Crystal & Symmetry & experimental value & Functional & AFQMC cohesive energy [eV per atom] & Relative correlation contribution to the cohesive energy [%] \\
\hline
AlB2P3 & Imm2 & - & AFQMC on cohesion (with the RPA's size correction) & 4.76 & 38 \\
Cu2ZnGeS4 & P-42m & - & AFQMC on cohesion (with the RPA's size correction) & 3.67 & 48 \\
ScMg$_{2}$N$_{2}$H & R3m & - & AFQMC on cohesion (with the RPA's size correction) & 4.32 & 38 \\
lithium copper sulfide (LiCuS) & F-43m & - & AFQMC on cohesion (with the RPA's size correction) & 3.67 & 42 \\
MoB$_{2}$O$_{6}$ & Cm & - & AFQMC on cohesion (with the RPA's size correction) & 6.09 & 40 \\
beryllium molybdenum nitride (BeMoN$_{2}$) & P6$_{3}$mc & - & AFQMC on cohesion (with the RPA's size correction) & 5.86 & 61 \\
strontium cadmium oxide (SrCd$_{2}$O$_{3}$) & P-3m1 & - & AFQMC on cohesion (with the RPA's size correction) & 3.84 & 46 \\
lithium carbide (Li$_{4}$C$_{3}$) & C2/m & - & AFQMC on cohesion (with the RPA's size correction) & 4.26 & 34 \\
MgCa$_{2}$Li$_{4}$Si$_{2}$N$_{6}$ & C2/m & - & AFQMC on cohesion (with the RPA's size correction) & 4.49 & 41 \\
yttrium oxycyanamide & Immm & - & AFQMC on cohesion (with the RPA's size correction) & 6.81 & 31 \\
tetragonal YNbO4 & I41/a & - & AFQMC on cohesion (with the RPA's size correction) & 7.20 & 36 \\
MgScZrN3 & Imm2 & - & AFQMC on cohesion (with the RPA's size correction) & 6.15 & 40 \\
defect chalcopyrite zinc gallium telluride & I-4 & - & AFQMC on cohesion (with the RPA's size correction) & 2.86 & 49 \\
Sc$_{2}$MgON$_{2}$ & P2$_{1}$/m & - & AFQMC on cohesion (with the RPA's size correction) & 5.98 & 37 \\
LiHgO & I4/mmm & - & AFQMC on cohesion (with the RPA's size correction) & 2.82 & 50 \\
chalcopyrite zinc tin phosphide & - & - & AFQMC on cohesion (with the RPA's size correction) & 3.22 & 53 \\
GaCdAsS & R3m & - & AFQMC on cohesion (with the RPA's size correction) & 3.12 & 44 \\
B3 aluminum phosphide & - & cohesive energy 198 kcal/mol (zincblende) & AFQMC on cohesion (with the RPA's size correction) & 4.31 & 38 \\
BeCN$_{2}$ & Pbcm & - & AFQMC on cohesion (with the RPA's size correction) & 5.74 & 35 \\
ZrGaScZnN$_{4}$ & R3m & - & AFQMC on cohesion (with the RPA's size correction) & 5.48 & 43 \\
magnesium beryllium phosphide (MgBe$_{2}$P$_{2}$) & P-3m1 & - & AFQMC on cohesion (with the RPA's size correction) & 3.74 & 38 \\
Be2TeSe & I-42d & - & AFQMC on cohesion (with the RPA's size correction) & 3.77 & 32 \\
delafossite CuGaO2 & R-3m & - & AFQMC on cohesion (with the RPA's size correction) & 4.60 & 45 \\
Ba3CaO4 & Amm2 & - & AFQMC on cohesion (with the RPA's size correction) & 5.10 & 39 \\